{"compound": "Ir", "space_group": "Fm-3m", "system": "vacancy-mediated Ru diffusion, on the Ir sublattice, in a pair with one Ir vacancy", "method": "PBEsol on r2SCAN geometries", "magnetic moment of Ru (at the transition state) [μB]": 0.0}
{"compound": "Cu", "space_group": "Fm-3m", "system": "solute Ru on the (111) surface, unreconstructed, with the A step (close-packed, with a square microfacet), on the vicinal (557) surface with terraces 12.4 Å wide, one Ru per 7.6 Å of step, with Ru as an adatom on the terrace, in an fcc hollow", "method": "GGA-PBEsol", "magnetic moment of Ru [μB]": 2.0}
{"compound": "Ti5Si3", "space_group": "P63/mcm", "system": "Ru on Ti's site, the lowest of the inequivalent sites", "method": "r²SCAN", "magnetic moment of Ru [μB]": 0.0, "relaxation volume [Å³]": -5.6, "shortest Ru-Ti distance [Å]": 2.54, "shortest Ru-Si distance [Å]": 2.57}
{"compound": "Mo", "space_group": "Im-3m", "system": "solute element Ru at the (110)-oriented free surface, stepped (5 4 -1) surface without reconstruction, 11.5 Å terraces, steps parallel to [1-11], one first-layer Mo at the bottom of the step replaced by Ru every 8.1 Å along the step", "method": "GGA-PBEsol", "magnetic moment of Ru [μB]": 0.0}